Computed values

Calculations on Mg on Tm's site in Tm4O4(BO3)Cl (space group P21/c) (site 4e at 0.32 0.61 0.78, in the growth that favours it most) with r²SCAN with HSE06 band edges (remark: further charges may be stable) yield a ΔE_f(q = +2) with the Fermi energy at the VBM of 0.74 eV, a ΔE_f(q = +1) with the Fermi energy at the VBM of 1.30 eV, a ΔE_f(q = 0) with the Fermi energy at the VBM of 1.85 eV and a ΔE_f(q = -1) with the Fermi energy at the VBM of 3.37 eV.